{"compound": "gas-phase dissociative electron attachment e⁻ + AsCl2(OiPr) → AsCl2⁻ + OiPr", "method": "r2SCAN-D4//ωB97X-D3(BJ)", "remark": "not checked against measurements; a ground state's spin is unsure", "thermochemical threshold at 0 K [eV]": 1.46}
{"compound": "In-Ga-Zn oxide (amorphous, 3:2:1 metal atomic ratio)", "system": "nearest metal to an H on metal at an O vacancy holding two H (charge 0)", "method": "LAK ΔSCF on r2SCAN geometries", "remark": "not checked against measurements; a learned potential made the glass; some sites include a lasting rearrangement of the glass", "Ga 2p XPS binding-energy shift from the element's average in the defect-free film (mean over 9 Ga-occupied sites) [eV]": -0.02, "Ga 2p BE shift vs. the defect-free film's Ga mean (lowest of 9 Ga sites) [eV]": -0.18, "Ga 2p chemical shift with respect to the average Ga 2p binding energy in the defect-free film, highest of 9 sites where that atom is gallium [eV]": 0.23, "1-sigma scatter of the Ga 2p core-electron binding energy shift (ΔCEBE) across 9 sites where the atom concerned is gallium [eV]": 0.13}
{"compound": "rutile TiO2", "space_group": "P42/mnm", "system": "Ni on Ti's site, charge -2, spin 1, about D2h symmetry, nucleus: O with 2 Ti at 1.87 Å and 1 Ni at 2.04 Å, 2.04 Å from the atom with the most spin, mean of 2 alike", "method": "DFT-HSE06", "¹⁷O HFC principal value Aii (lowest in magnitude) [MHz]": -20.0, "¹⁷O HFC principal value Aii (second largest in magnitude) [MHz]": -20.2, "largest-magnitude principal value of the ¹⁷O hyperfine tensor [MHz]": -27.0, "core-polarization contribution to the ¹⁷O isotropic hyperfine coupling constant [MHz]": 0.95}
{"compound": "zincblende GeSi", "system": "Rh-for-Si substitution (RhSi), ordered structure, neutral charge state, 2S = 1, defect density 1×10²⁰ cm⁻³, 300 K, relaxation-time approximation", "method": "HSE06 (partly with r2SCAN force constants) + T-matrix and Boltzmann transport", "remark": "the same calculation in r2SCAN missed its lab check; leaves out scattering by the defect's spin or reorientation; rough, as its electronic state depends on the k-points; the real, disordered material conducts heat much less well", "frequency below which phonons carry 50% of the heat [THz]": 3.1, "Λph at 50% cumulative κph [nm]": 58}
{"compound": "neutral hydrolysis of the B–O bond of the borosilicate glass model cluster B(OH)2–OSi(OH)3 in water", "system": "associative pathway in pure water, 6 extra explicit H2O", "method": "ωB97M-V/SMD//B3LYP-D4", "remark": "this method missed its lab check; in ωB97M-V/SMD it lies below a neighboring minimum, so is no barrier from that side", "free energy of the hydrogen-transfer transition state TS2 with respect to the isolated reactants at 25 °C [kJ/mol]": 25.9, "ΔG‡ of TS4 (B–O bond scission) measured from the separated reactants at 25 °C [kJ/mol]": 38.6}
{"compound": "solid Ca(C9H10BN6)2 (C9H10BN6 has SMILES c1cnn([BH-](n2cccn2)n2cccn2)c1)", "system": "molecular crystal, space group P21/c, Z = 4 in the primitive cell, hypothetical structure based on the Sr analogue", "method": "r2SCAN-D4//rev-vdW-DF2", "remark": "the same calculation in rev-vdW-DF2 missed its lab check on differences between like compounds", "molar enthalpy of sublimation at T = 298 K [kJ/mol]": 147.6}
{"compound": "amorphous In-Ga-Zn oxide (In:Ga:Zn = 2:3:1)", "system": "O atom (bonded to 1 In and 2 Ga; to 1 In and 3 Ga without the defect; 2.94 Å from the defect) at an O vacancy holding one H (charge +1; as H on metal; the missing O was bonded to 1 In, 1 Ga and 1 Zn; nearest metals In at 1.7 Å, Zn at 2.1 Å, Ga at 2.4 Å, In at 3.2 Å and In at 3.4 Å)", "method": "DFT-r2SCAN", "remark": "such values missed their lab check; a learned potential made the glass; includes a lasting rearrangement of the glass", "C_Q(¹⁷O) [MHz]": 5.43, "electric field gradient asymmetry parameter": 0.34}
{"compound": "an adatom of Au on free-standing monolayer WSe2 (2H) under 2% biaxial compression", "method": "DFT-HSE06", "remark": "not checked against measurements", "neutral-state formation energy with face-centred cubic gold as the reference phase [eV]": 2.51}
{"compound": "cubic Y2O3", "system": "Sb-for-Y substitution (SbY), charge -3, spin 1/2, on the Y site with 6 O at a mean 2.28 Å, about C2 symmetry, nucleus: Sb with 2 O at 2.15 to 2.16 Å, part of the defect and with the most spin", "method": "r2SCAN on HSE06 geometries", "remark": "this charge is never the stable one; the sign means little, as η is near 1", "CQ(¹²¹Sb) [MHz]": 818}
{"compound": "NiSi2", "space_group": "Fm-3m", "system": "Rh diffusion by exchange with a vacancy, occupying the Si lattice site, associated with a missing Si atom", "method": "RPBE on r2SCAN geometries", "remark": "not checked against measurements; a lower, disordered structure isn't counted; an upper bound; activation energies built on it missed their lab check", "migration energy for three-dimensional diffusion [eV]": 1.26, "energy of the highest solute–vacancy exchange transition state above the lowest-energy solute–vacancy pair [eV]": 0.28}
{"compound": "the reaction TaCp(CO)2* → Ta(CO)2* + (Cp)* on N-terminated ε-TaN(10-11)", "method": "r2SCAN+rVV10//rev-vdW-DF2", "remark": "the same calculation in rev-vdW-DF2 missed its lab check; a pose with a barely broken bond is lower; a much lower path may exist", "activation energy (Ea) relative to the adsorbed reactant state [eV]": 1.18}
{"compound": "InAl3P4", "space_group": "P-43m", "system": "Cu on In's site, an ordered alloy", "method": "DFT-r2SCAN", "remark": "this charge state isn't settled", "Bader charge on Cu for defect charge state q = +1 [e]": 0.40, "Bader charge on Cu for defect charge state q = 0 [e]": 0.39}
{"compound": "Ti2AlC", "space_group": "P63/mmc", "system": "MAX phase, [10-10] uniaxial tension, transverse stresses relaxed", "method": "DFT-r2SCAN", "d(Ti–C) of the most stretched bond at tensile strain ε = 12.5% [Å]": 2.295}
{"compound": "In-Ga-O in the amorphous phase (In:Ga at. ratio 1:5)", "system": "O atom (bonded to 1 In and 2 Ga; 2.43 Å from the defect) at interstitial H (charge -1; as a hydroxyl; nearest metals Ga at 2.3 Å, Ga at 2.5 Å, Ga at 2.6 Å, Ga at 2.7 Å and Ga at 2.9 Å)", "method": "LAK on r2SCAN geometries", "remark": "such values missed their lab check; a learned potential made the glass; metals trap two of the electrons, and in HSE06 such forms are almost never as stable as charge +1; includes a lasting rearrangement of the glass", "C_Q(¹⁷O) [MHz]": 4.34}
{"compound": "AlAs", "space_group": "F-43m", "system": "As primary knock-on atom (PKA), primary knock-on atom with 4 bonds to Al, initial velocity along [-0.08 -1 -0.75], 33° from head-on with a bonded neighbor, aimed 0.6 Å wide of the As atom 4.0 Å ahead, 144-atom system at 0 K", "method": "r2SCAN molecular dynamics", "peak kinetic energy of any non-PKA atom (20.6 eV recoil) [eV]": 4.6, "peak kinetic energy of any non-PKA atom (24.8 eV recoil) [eV]": 5.3, "peak kinetic energy of any non-PKA atom (29.7 eV recoil) [eV]": 7.1, "peak kinetic energy of any non-PKA atom (35.7 eV recoil) [eV]": 9.8, "peak kinetic energy of any non-PKA atom (42.8 eV recoil) [eV]": 13.1, "peak kinetic energy of any non-PKA atom (46.9 eV recoil) [eV]": 15.1}
{"compound": "α-cristobalite SiO2 (101) with silanol number αOH = 4.9 nm⁻² (single silanols)", "system": "Al atom (bonded to 2 C and 2 Cl) of intact adsorbed [AlMe2Cl]2, coverage = 0.61/nm2", "method": "r2SCAN ΔSCF on r2SCAN+rVV10 geometries", "remark": "not checked against measurements; partly dissociated, with a bond stretched by over 18%", "core-level Al 2p3/2 binding-energy shift (relative to Al bonded to 2 C and 2 Cl in gaseous [AlMe2Cl]2) [eV]": -0.83, "initial-state part of the Al 2p3/2 shift (relative to Al bonded to 2 C and 2 Cl in gaseous [AlMe2Cl]2) [eV]": -0.18, "final-state (screening) part of the Al 2p3/2 shift (relative to Al bonded to 2 C and 2 Cl in gaseous [AlMe2Cl]2) [eV]": -0.65}
{"compound": "4H-SiC (P63mc) at a substitutional V doping level of 7.6×10²⁰/cm³ (1.56% of Si lattice sites)", "system": "ordered neutral k-site dopants, 4 C neighbors, undoped-host lattice (r2SCAN), site sym. m, w/o SOC", "method": "TASK on r2SCAN geometries", "remark": "not checked against measurements; another form is close in energy, and other methods may prefer it", "shift on doping of the fourth-lowest level into which the conduction band edge splits (majority spin) [eV]": 0.081, "spectral weight of the fourth-lowest level into which the conduction band edge splits (majority spin) [%]": 37}
{"compound": "amorphous In-Ga oxide (In:Ga = 2:1)", "system": "O atom (neighbours In at 2.07 Å (which has 5 O), In at 2.11 Å (7 O), In at 2.27 Å (7 O), In at 2.42 Å (6 O)), defect-free, quenched sample 5, 1 eV broadening, energy scale calibrated to ZnO's measured peak", "method": "r2SCAN with a full core hole", "remark": "not checked against measurements; a learned potential made the glass", "absolute height of the 1st of 4 peaks in the oxygen K-edge absorption spectrum [Mb]": 0.93, "O K-edge absorption cross section at the 2nd of 4 peaks [Mb]": 0.71, "O K-edge XANES peak cross-section (peak 3 of 4) [Mb]": 0.81, "maximum cross-section of the 4th of 4 peaks in the O K-edge absorption spectrum [Mb]": 0.50}
{"compound": "adsorbed CHNH on Al-terminated NiAl(100)", "method": "r2SCAN+rVV10//rev-vdW-DF2", "remark": "the same calculation in rev-vdW-DF2 missed its lab check", "E_form (ref. CH4(g), NH3(g), H2(g)) [eV]": -0.04}
{"compound": "MoCl4 adsorbed on Si-terminated Mo3Si(110) precovered with 3.7 N(CH3)2 per nm²", "system": "1.35 nm² cell", "method": "rev-vdW-DF2", "remark": "this method missed its lab check on clean surfaces; the layer rearranges into a higher form than its reference, and a lower one may exist; the search may have missed a lower arrangement of the layer", "chemisorption or physisorption energy (negative if bound) [eV]": -2.77}
{"compound": "amorphous Si2N2O with 1.7 NH2/nm², 3.4 OH/nm² and 3.4 NH/nm², after uptake of 5.1 HF/nm²", "system": "removal of one surface atom as NH3(g), 1.18 nm² surface cell", "method": "HSE06//r2SCAN+rVV10", "remark": "not checked against measurements; a rebuilt layer, which a real surface needn't reach; an upper bound; one patch of a glass that a learned potential made; the starting surface has a lower form", "minimum removal energy over the sites sampled, any ligands coming from the surface [eV]": 0.45}
{"compound": "hydroxylated α-Al2O3(0001), with 15.3 bridging OH per nm²", "system": "band of the Hf-O stretch of O bonded to two Al and Hf (mixed with the Al-O stretch of O bonded to two Al and Hf; one mode per cell) at the reacting site after the step O-HfCl3* + H2O → O-HfCl2(OH)* + HCl (earlier: HfCl4 binds at O-H and loses Cl as HCl), 1.4 nm² cell", "method": "rev-vdW-DF2", "remark": "not checked against measurements; the product may have lower forms", "infrared intensity I⊥ (per cell, field perpendicular to the surface plane) [km/mol]": 100}
{"compound": "HfZrO4", "space_group": "P21", "system": "interstitial K, an ordered alloy", "method": "r2SCAN with HSE06 band edges + a polaron self-interaction correction", "remark": "a lower state may be missing; the carriers may be the host's own; such peaks were too low in GaN", "Eem (radiative h⁺ capture, initial charge 0) [eV]": 3.42}
{"compound": "amorphous In-Zn oxide (In:Zn = 1:2)", "system": "O atom (bonded to 1 In and 3 Zn; 3.82 Å from the defect) at interstitial H (charge -1; as H on metal; nearest metals Zn at 1.8 Å, In at 2.0 Å, Zn at 2.8 Å, Zn at 3.0 Å and In at 3.0 Å)", "method": "LAK on r2SCAN geometries", "remark": "such values missed their lab check; a learned potential made the glass; usually not the lowest form at this charge", "C_Q(¹⁷O) [MHz]": 2.78}
{"compound": "hcp Ru Σ7 (21-30)[0001] symmetrical tilt grain boundary with Y impurity", "system": "one segregated atom for every 0.61 nm² of boundary", "method": "RPBE", "remark": "the same calculation in r2SCAN missed its lab check", "energy change on moving the solute from a substitutional site in bulk Ru to the most stable segregation site [eV]": -3.10}
{"compound": "aqueous [TiF(OH)3(H2O)2]⁻", "system": "distorted octahedral, doublet", "method": "B3LYP-D4/C-PCM with no outer waters", "d(O–H) of the most positively charged hydrogen [Å]": 0.970, "E_ZPE [kJ/mol]": 227.0, "CN of Ti": 6}
{"compound": "WC", "space_group": "P-6m2", "system": "Au-for-W substitution (AuW)", "method": "optB86b-vdW on r2SCAN geometries", "remark": "not checked against measurements", "dissolution energy of Au with elemental bulk Au and W as reference states [eV]": 5.47}
{"compound": "Zr2Al2O7 in the amorphous state", "system": "reaction Al-O + H2 → Al-H + H-O of one molecule with one Al-O bond, one reaction site chosen for a low transition state: 1.81 Å bond, attacked Al 5-fold coordinated by O, leaving O linked to 1 Al and 2 Zr, making angles of 101° and 125° with the bond", "method": "PBE0-D3(BJ) on r2SCAN+rVV10 geometries", "remark": "barely checked against measurements; a learned potential made the glass; other bonds change too; probably about 0.2 eV too low, to judge by coupled cluster on molecules; the search is unsure in glasses with a metal; the attacked bond doesn't fully break", "transition-state energy relative to the gas-phase molecule and pristine glass [eV]": 1.28, "barrier to reaction from the molecule's energetically most favourable state beside the bond [eV]": 0.82}
{"compound": "In-Ga-Zn oxide (amorphous, 3:1:1 metal atomic ratio)", "system": "O atom (bonded to 3 In and 1 Zn; 2.95 Å from the defect) at an O vacancy holding one H (charge -1; as H on metal; the missing O was bonded to 2 In, 1 Ga and 1 Zn; nearest metals Zn at 2.0 Å, Ga at 2.1 Å, In at 2.3 Å, In at 2.5 Å and In at 3.2 Å)", "method": "DFT-r2SCAN", "remark": "not checked against measurements; a learned potential made the glass; it may ionize in a larger cell; metals trap two of the electrons, and in HSE06 such forms are almost never as stable as charge +1; without the cell's charged background, about 0.2 eV higher per unit of positive charge; with the core hole its sign may differ", "initial-state chemical shift of the O 1s binding energy from its mean in the defect-free film [eV]": -0.18, "defect-induced initial-state shift in the O 1s binding energy of the same atom [eV]": -0.14}
{"compound": "InP", "space_group": "F-43m", "system": "P primary knock-on atom (PKA), primary knock-on atom with 4 bonds to In, initial kinetic energy 10.9 eV, directed along [0.75 0.4 1], 54° from head-on with a bonded neighbor, aimed 1.4 Å wide of the P atom 3.9 Å ahead, one 144-atom simulation at 0 K", "method": "PBEsol on r2SCAN geometries", "remark": "not checked against measurements", "stored defect energy after relaxation [eV]": 2.78}
{"compound": "hydroxylated monoclinic ZrO2(-111) surface (4.5 bridging OH/nm²)", "system": "intact adsorbed octafluorocyclobutane, coverage = 0.75/nm2", "method": "r2SCAN on r2SCAN+rVV10 geometries", "adsorbate-induced vacuum level shift relative to the adsorbate-free surface [eV]": -0.19}
{"compound": "In-Ga-Zn oxide (amorphous, 1:4:1 metal atomic ratio)", "system": "Ga atom (bonded to 5 O; to 4 O without the defect; 2.34 Å from the defect) at interstitial H (charge +1; as a hydroxyl; nearest metals Ga at 2.3 Å, Ga at 2.4 Å, Ga at 2.7 Å, Ga at 3.0 Å and Ga at 3.0 Å)", "method": "HSE06 on r2SCAN geometries", "remark": "such values missed their lab check; a learned potential made the glass", "⁷¹Ga quadrupolar coupling constant C_Q [MHz]": -33.7}